C$_{17}$H$_{10}$AgF$_{5}$N$_{4}$O$_{2}$ [P$\bar{1}$], nitrogen vacancy defect | DD-RSH-CAM | (+1/0) defect level above the top of the valence band 0.77 eV | (+1/0) defect level below the bottom of the conduction band 3.83 eV | (0/−1) defect level above the top of the valence band 2.95 eV | (0/−1) defect level below the bottom of the conduction band 1.65 eV